{"compound": "Ca3 Ge4 In2", "space_group": "C2/m, monoclinic", "method": "HSE06", "electronic density of states near the Fermi level (within about 0.2 eV) [states/eV per atom]": 0.097}
{"compound": "WCo4Al5", "space_group": "P4/mmm", "method": "HISS", "calculated band-gap energy [eV]": 0.00}